Computed values

| formula | symmetry | method | result |
|---|---|---|---|
| C16H22Cl6F2N2Sn | P-1, no. 2 | r2SCAN+rVV10 | energy offset between the first and second valence bands 0.06 eV |
| LaMgAgGe2 | I-4m2, no. 119 | r2SCAN | Ge NQCC (absolute value) 48.3 MHz; highest Ge NQR frequency 7.76 MHz |